First-principles data

crystal	space group	case	method	remark	result
Cs2CdSn3Se8	P212121	Pr on Cd's site	r²SCAN+rVV10 with HSE06 band edges	further charges may be stable	emission width at 300 K (hole capture at charge -1) 0.37 eV
α-Al$_{2}$O$_{3}$	R$\bar{3}$c	defect pair of the H interstitial and a C dopant on an Al site (H$_{i}$–C$_{Al}$)	DFT-HSE06	C_Al–H_i(-2) has rearranged away from the named sites	metastable transition level above valence band (-1/-2) 5.65 eV; metastable transition level below conduction band (-1/-2) 2.46 eV
B2 Fe1 In1 O6	R$\bar{3}$	(01$\bar{1}$2) surface, terminated by half a layer of B$_{2}$O$_{2}$, with 2 O beneath, from the bulk band edges	r²SCAN+U	-	ionization potential 7.90 eV
intermetallic LaPtGa	Pnma	(1 0 0) surface, La-terminated, with Ga beneath	DFT-r2SCAN	-	surface energy 1.14 J/m²
half-Heusler LiAlSi	-	(1 0 0) surface, LiAl-terminated, with Si beneath, from the bulk band edges	DFT-HSE06	-	electron affinity 3.00 eV
cubic Y$_{2}$O$_{3}$	-	defect pair of an O vacancy and a Ge dopant on an Y site (V$_{O}$–Ge$_{Y}$)	DFT-HSE06	shallow levels aren't counted	highest stable charge 3 e; lowest stable charge -3 e
orthorhombic carnegieite NaAlSiO$_{4}$	-	B dopant on a Si site (B$_{Si}$), Wyckoff site 4a, x = 0.22, y = 0.05, z = 0.37	r²SCAN with HSE06 band edges	further charges may be stable	transition level above valence band (0/-1) 3.07 eV; transition level below conduction band (0/-1) 3.45 eV
Sr2GeN2	P42/mbc	(001) surface, ending in Sr2GeN2 over Sr2GeN2	DFT-r2SCAN	-	surface energy 0.52 J/m²